Calculated properties

hybrid DFT (HSE06) gives AgAlSe$_{2}$ (silver aluminium diselenide) (space group #166) an enthalpy of formation of -0.64 eV atom⁻¹.
PBEsol+D3(BJ) gives CsH$_{2}$I (space group #59) (remark: without LO-TO splitting) a maximum zone-center phonon frequency (no LO-TO splitting) of 3944 cm⁻¹.
MVS gives KBaSb (space group P63/mmc) a computed band gap of 0.64 eV.
DFT-PBEsol gives TaNb$_{3}$C$_{4}$ (space group #221) a lowest q = 0 optical phonon frequency ν$_{opt}$ (minus sign if imaginary) of 171.4 cm⁻¹.
DFT-PBEsol gives CaHf2Pt3 (space group P4/mmm) a (ρλ)_ab of 9.511 10⁻¹⁶ Ω m², a c-axis resistivity scaling figure of merit (ρ$_{0λ}$) of 20.08 10⁻¹⁶ Ω m², a Poisson's ratio ν$_{H}$ in the Hill approximation of 0.363, a longitudinal sound speed in the polycrystalline material of 3.460 km/s, a polycrystalline transverse sound velocity of 1.604 km/s and a θ$_{D}$ from elastic constants of 200.6 K.
mTASK predicts that InAl$_{3}$As$_{2}$Sb$_{2}$ (space group #160) has a hole eff. mass (directional harmonic avg.) of 0.244 m0.
PET-OMat-S (machine-learned potential) predicts that TaNiGa (space group #216) ((001) biaxial strain, ε = +1%) (remark: without LO-TO splitting) has a maximum zone-center phonon frequency (no LO-TO splitting) of 260 cm⁻¹.
DFT (r2SCAN) predicts that Zn3S2Te (space group P3m1) has a lowest q = 0 optical phonon frequency ν$_{opt}$ (minus sign if imaginary) of 47.36 cm⁻¹, a direction-averaged lattice contribution to the thermal conductivity at 300 K of 10.65 W/m·K, a κ$_{L}$ (⊥ c, 300 K) of 11.25 W/m·K, a lattice thermal conductivity parallel to c (300 K) of 9.457 W/m·K and a mean phonon thermal conductivity κ$_{ph}$ at 300 K, excluding phonon-isotope scattering of 11.09 W/m·K.